| crystal | space group | functional | remark | result |
|---|---|---|---|---|
| RuIrGa₂ | P4/mmm | DFT-PBEsol | - | Voigt–Reuss–Hill shear modulus 103.1 GPa; VRH-averaged elastic modulus E 270.3 GPa; single-crystal elastic constant C11 375.3 GPa; single-crystal elastic constant C12 169.4 GPa; single-crystal elastic constant C13 173.8 GPa; single-crystal elastic constant C33 364.5 GPa |
| NaBaScWO6 | F-43m | MACE-MPA-0 (machine-learned potential) | - | Voigt–Reuss–Hill shear modulus 76.04 GPa; VRH-averaged elastic modulus E 193.1 GPa; single-crystal elastic constant C11 252.6 GPa; single-crystal elastic constant C12 83.09 GPa; single-crystal elastic constant C44 70.71 GPa; νH 0.270 |
| Mo4S3SeTe4 | P3m1 | rVV10 | - | Voigt–Reuss–Hill shear modulus 28.44 GPa; VRH-averaged elastic modulus E 71.18 GPa; single-crystal elastic constant C11 140.0 GPa; single-crystal elastic constant C12 46.92 GPa; single-crystal elastic constant C13 14.74 GPa; single-crystal elastic constant C33 54.80 GPa |
| LiCu₂VS₃Se | Cm | MACE-MPA-0 (machine-learned potential) | - | Voigt–Reuss–Hill shear modulus 14.19 GPa; VRH-averaged elastic modulus E 35.55 GPa; max. Γ phonon freq. (computed cell) 440.2 cm^-1; alloy formation enthalpy from the R3m parent compounds Cu₃VS₃Se and Li₃VS₃Se 11.53 meV/atom; νH 0.253; longitudinal sound velocity vl (polycrystalline) 3.602 km s⁻¹ |
| Sc₃TaN₄ | Cmmm | PET-OMAD-S (machine-learned potential) | - | Voigt–Reuss–Hill shear modulus 170.9 GPa; VRH-averaged elastic modulus E 410.8 GPa; νH 0.202; longitudinal sound velocity vl (polycrystalline) 7.991 km s⁻¹; transverse acoustic velocity vT in polycrystalline form 4.886 km s⁻¹; Debye temperature from elastic constants 727.1 K |
| Zn₂HfO₄ | Imma | SevenNet-l3i5+D3(BJ) (machine-learned potential) | - | Voigt–Reuss–Hill shear modulus 51.99 GPa; VRH-averaged elastic modulus E 139.7 GPa; νH 0.344; longitudinal sound velocity vl (polycrystalline) 5.413 km s⁻¹; transverse acoustic velocity vT in polycrystalline form 2.641 km s⁻¹; Debye temperature from elastic constants 387.1 K |
| Zr3GeO8 | P-43m | DFT-PBEsol | - | Voigt–Reuss–Hill shear modulus 96.50 GPa; VRH-averaged elastic modulus E 254.4 GPa; single-crystal elastic constant C11 393.9 GPa; single-crystal elastic constant C12 152.9 GPa; single-crystal elastic constant C44 83.14 GPa |
| YBiO₄ | I4₁/amd | MACE-MPA-0 (machine-learned potential) | doubtful: the cell is unstable against strain in DFT | Voigt–Reuss–Hill shear modulus 29.63 GPa; VRH-averaged elastic modulus E 80.75 GPa; single-crystal elastic constant C11 136.4 GPa; single-crystal elastic constant C12 52.95 GPa; single-crystal elastic constant C13 79.28 GPa; single-crystal elastic constant C33 227.6 GPa |
| Mg₂InPN₄ | Pmn2₁ | DFT-PBEsol | - | Voigt–Reuss–Hill shear modulus 77.28 GPa; VRH-averaged elastic modulus E 198.1 GPa; νH 0.281; longitudinal sound velocity vl (polycrystalline) 7.632 km s⁻¹; transverse acoustic velocity vT in polycrystalline form 4.210 km s⁻¹ |
| Sn₂Si₇Ge | Cm | PET-OMAD-S (machine-learned potential) | - | Voigt–Reuss–Hill shear modulus 37.67 GPa; VRH-averaged elastic modulus E 96.21 GPa; max. Γ phonon freq. (computed cell) 476.6 cm^-1; alloy formation enthalpy from the C2/m parent compounds SnSi₄ and SnGe₄ 6.283 meV/atom; νH 0.277; hardness (Vickers, empirical estimate) 5.688 GPa |
| RaInO₆I | P312 | PET-MAD-S 1.6 (machine-learned potential) | - | Voigt–Reuss–Hill shear modulus 39.07 GPa; VRH-averaged elastic modulus E 101.0 GPa; single-crystal elastic constant C11 171.6 GPa; single-crystal elastic constant C12 86.50 GPa; single-crystal elastic constant C13 48.13 GPa; single-crystal elastic constant C33 86.97 GPa |
| ZrSn3S5Se3 | R3m | MACE-MPA-0 (machine-learned potential) | - | Voigt–Reuss–Hill shear modulus 19.95 GPa; VRH-averaged elastic modulus E 49.45 GPa; single-crystal elastic constant C11 63.23 GPa; single-crystal elastic constant C12 19.84 GPa; single-crystal elastic constant C13 13.32 GPa; single-crystal elastic constant C33 65.27 GPa |
| K2H2S | C2/c | PBEsol+SOC | - | Voigt–Reuss–Hill shear modulus 8.99 GPa; VRH-averaged elastic modulus E 23.48 GPa; νH 0.306; longitudinal sound velocity vl (polycrystalline) 4.143 km s⁻¹; transverse acoustic velocity vT in polycrystalline form 2.189 km s⁻¹ |
| Zr₂Cu₃Ga | R3̄m | PET-OMat-S (machine-learned potential) | - | Voigt–Reuss–Hill shear modulus 51.57 GPa; VRH-averaged elastic modulus E 134.7 GPa; single-crystal elastic constant C11 197.7 GPa; single-crystal elastic constant C12 82.60 GPa; single-crystal elastic constant C13 75.39 GPa; single-crystal elastic constant C33 180.4 GPa |
| AgCoSeS | Cm | MACE-MPA-0+D3(BJ) (machine-learned potential) | - | Voigt–Reuss–Hill shear modulus 16.30 GPa; VRH-averaged elastic modulus E 45.27 GPa; max. Γ phonon freq. (computed cell) 309.9 cm^-1; νH 0.389; longitudinal sound velocity vl (polycrystalline) 3.708 km s⁻¹; transverse acoustic velocity vT in polycrystalline form 1.581 km s⁻¹ |
| LiGeP | R3m | PET-OMAD-S (machine-learned potential) | - | Voigt–Reuss–Hill shear modulus 29.83 GPa; VRH-averaged elastic modulus E 73.16 GPa; single-crystal elastic constant C11 117.7 GPa; single-crystal elastic constant C12 26.98 GPa; single-crystal elastic constant C13 22.88 GPa; single-crystal elastic constant C33 51.55 GPa |
| YRhIn₂ | Cmcm | HISS | - | Voigt–Reuss–Hill shear modulus 26.70 GPa; VRH-averaged elastic modulus E 73.50 GPa; νH 0.376; longitudinal sound velocity vl (polycrystalline) 4.063 km s⁻¹; transverse acoustic velocity vT in polycrystalline form 1.809 km s⁻¹; Debye temperature from elastic constants 218.8 K |
| In₂Se₅ | I4/m | MACE-MPA-0 (machine-learned potential) | - | Voigt–Reuss–Hill shear modulus 11.67 GPa; VRH-averaged elastic modulus E 26.97 GPa; single-crystal elastic constant C11 30.13 GPa; single-crystal elastic constant C12 -8.21 GPa; single-crystal elastic constant C13 8.36 GPa; single-crystal elastic constant C33 60.21 GPa |
| chalcopyrite MgSnP₂ | - | DFT-PBEsol | - | Voigt–Reuss–Hill shear modulus 25.91 GPa; VRH-averaged elastic modulus E 68.04 GPa; single-crystal elastic constant C11 83.39 GPa; single-crystal elastic constant C12 48.53 GPa; single-crystal elastic constant C13 50.58 GPa; single-crystal elastic constant C33 80.13 GPa |
| Cu₂CdSnSeS₃ | Cm | MACE-MPA-0 (machine-learned potential) | - | Voigt–Reuss–Hill shear modulus 20.37 GPa; VRH-averaged elastic modulus E 54.61 GPa; max. Γ phonon freq. (computed cell) 306.9 cm^-1; alloy formation enthalpy from the I4̄2m parent compounds Cu₂CdSnSe₄ and Cu₂CdSnS₄ 0.091 meV/atom; νH 0.341; longitudinal sound velocity vl (polycrystalline) 4.149 km s⁻¹ |
| ScInAl₂N₄ | Cm | DFT-PBEsol | - | Voigt–Reuss–Hill shear modulus 136.7 GPa; VRH-averaged elastic modulus E 337.8 GPa; νH 0.235; longitudinal sound velocity vl (polycrystalline) 8.473 km s⁻¹; transverse acoustic velocity vT in polycrystalline form 4.985 km s⁻¹; Debye temperature from elastic constants 759.0 K |
| Sr2Sb2O5 | C2/m | MACE-MPA-0 (machine-learned potential) | - | Voigt–Reuss–Hill shear modulus 20.77 GPa; VRH-averaged elastic modulus E 52.49 GPa; νH 0.263; longitudinal sound velocity vl (polycrystalline) 3.606 km s⁻¹; transverse acoustic velocity vT in polycrystalline form 2.044 km s⁻¹; Debye temperature from elastic constants 255.8 K |
| WPdNi₄ | F4̄3m | SevenNet-0 (machine-learned potential) | - | Voigt–Reuss–Hill shear modulus 77.64 GPa; VRH-averaged elastic modulus E 207.9 GPa; single-crystal elastic constant C11 290.1 GPa; single-crystal elastic constant C12 177.2 GPa; single-crystal elastic constant C44 96.10 GPa; νH 0.339 |
| V₃Ag₂ | I4/mmm | PET-OMat-S (machine-learned potential) | - | Voigt–Reuss–Hill shear modulus 34.96 GPa; VRH-averaged elastic modulus E 95.70 GPa; single-crystal elastic constant C11 199.8 GPa; single-crystal elastic constant C12 80.69 GPa; single-crystal elastic constant C13 108.5 GPa; single-crystal elastic constant C33 123.3 GPa |
| KAg₂YCl₆ | R3̄ | DFT-PBEsol | - | Voigt–Reuss–Hill shear modulus 5.50 GPa; VRH-averaged elastic modulus E 14.72 GPa; single-crystal elastic constant C11 28.08 GPa; single-crystal elastic constant C12 14.90 GPa; single-crystal elastic constant C13 9.40 GPa |
| LiCdBi | F4̄3m | DFT-PBEsol | - | Voigt–Reuss–Hill shear modulus 17.35 GPa; VRH-averaged elastic modulus E 45.06 GPa; single-crystal elastic constant C11 53.79 GPa; single-crystal elastic constant C12 29.06 GPa; single-crystal elastic constant C44 21.77 GPa; νH 0.299 |
| MoRu₂Cu | I4/mmm | MACE-MPA-0 (machine-learned potential) | - | Voigt–Reuss–Hill shear modulus 73.92 GPa; VRH-averaged elastic modulus E 202.2 GPa; single-crystal elastic constant C11 311.4 GPa; single-crystal elastic constant C12 191.0 GPa; single-crystal elastic constant C13 254.1 GPa; single-crystal elastic constant C33 318.1 GPa |
| Be₄SO₃ | P4̄3m | hybrid DFT (HSE06) | - | Voigt–Reuss–Hill shear modulus 122.1 GPa; VRH-averaged elastic modulus E 296.9 GPa; max. Γ phonon freq. (computed cell) 970.5 cm^-1; alloy formation enthalpy from the F4̄3m parent compounds BeS and BeO 296.0 meV/atom; νH 0.216; longitudinal sound velocity vl (polycrystalline) 10.91 km s⁻¹ |
| Sr₂SnO₃F₂ | P4/nmm | SevenNet-l3i5 (machine-learned potential) | - | Voigt–Reuss–Hill shear modulus 23.17 GPa; VRH-averaged elastic modulus E 63.61 GPa; single-crystal elastic constant C11 144.8 GPa; single-crystal elastic constant C12 62.65 GPa; single-crystal elastic constant C13 55.43 GPa; single-crystal elastic constant C33 117.3 GPa |
| Sn₃SiO₈ | Immm | PET-OMAD-S (machine-learned potential) | - | Voigt–Reuss–Hill shear modulus 91.06 GPa; VRH-averaged elastic modulus E 237.0 GPa; νH 0.302; longitudinal sound velocity vl (polycrystalline) 7.069 km s⁻¹; transverse acoustic velocity vT in polycrystalline form 3.768 km s⁻¹; Debye temperature from elastic constants 562.6 K |
| SrKTlO₂ | C2/m | MACE-MPA-0+D3(BJ) (machine-learned potential) | - | Voigt–Reuss–Hill shear modulus 20.25 GPa; VRH-averaged elastic modulus E 51.24 GPa; max. Γ phonon freq. (computed cell) 406.8 cm^-1; alloy formation enthalpy from the R3̄m parent compounds SrTl₂O₂ and SrK₂O₂ -142.7 meV/atom; νH 0.265; longitudinal sound velocity vl (polycrystalline) 3.317 km s⁻¹ |
| Ca₂MgBiAs | Cmc2₁ | DFT (r2SCAN) | - | Voigt–Reuss–Hill shear modulus 28.14 GPa; VRH-averaged elastic modulus E 68.79 GPa; νH 0.222; longitudinal sound velocity vl (polycrystalline) 4.128 km s⁻¹; transverse acoustic velocity vT in polycrystalline form 2.467 km s⁻¹ |